We ran r²SCAN on a pair made of La-site Hf and La-site Si in hexagonal La2O3 (charge +2, atom: O with 1 Si at 1.68 Å, 1 Hf at 2.17 Å and 2 La at 2.55 Å, 1.7 Å from the defect) and found that its Bader charge of O (ground state) is -1.53 e and its change in the Bader charge of O (from the perfect crystal) is -0.17 e.